| Crystal | Symmetry | Method | Remark | Result |
|---|---|---|---|---|
| rhombohedral nickel(III) fluoride | R3̄, rhombohedral | r2SCAN+U shifted to the HSE06 gap | - | calculated blueshift of the absorption onset from the bandgap 0.33 eV; absorption threshold for vertical transitions at α = 10 μm⁻¹ 2.82 eV; linear absorption coefficient (direct transitions, 589 nm) 0.00 per μm; ideal PCE at 0.5 μm absorber thickness (direct transitions only) 6.4 % |
| monoclinic C₃H₄F₃NO | P2₁/c, monoclinic | r2SCAN+rVV10 | - | N quadrupolar coupling magnitude 3.40 MHz; highest N NQR frequency 3.04 MHz |
| monoclinic C₉H₁₅NO₃ | P2₁, monoclinic | r2SCAN+rVV10 | - | number of electrons in occupied 2p states per N atom 3.6; occupied N 2p band centre relative to the VBM -3.07 eV |
| Zr3Co2Pd | P4/mmm | r²SCAN | metallic, and in good metals electrons carry most of the heat | B/G ratio 2.74; longitudinal acoustic velocity 5.04 km s⁻¹; transverse acoustic velocity 2.50 km s⁻¹; mean sound speed 2.80 km s⁻¹; characteristic Debye temperature Θ 323 K; κ_ph,min 0.84 W m⁻¹ K⁻¹ |